Computed values

orthorhombic Er$_{2}$AlTe [Cmcm], temperature: 300 | Boltzmann equation in r2SCAN | mean width of the phonons, as a share of their frequency, at 300 K by the Boltzmann equation in r2SCAN 0.88 % | share of the lattice thermal conductivity that is tunnelling between modes at 300 K by the Boltzmann equation in r2SCAN 1.45 %